Q: What does HSE06 give for Ba on Hf's site next to interstitial Cu in monoclinic HfO2 (P21/c) (in its lowest form at each charge) (remark: not checked against measurements)?
A: The relaxation volume (charge -1, Fermi level at the valence band top) is 23.2 Å³, the relaxation volume (charge -1, Fermi level at the conduction band bottom) is 23.1 Å³, the slope of the formation energy with tensile biaxial strain in the (001) plane (charge -1, Fermi level at the valence band top) is -526 meV/% and the slope of the formation energy with tensile strain under uniaxial stress along [100] (charge -1, Fermi level at the valence band top) is -190 meV/%.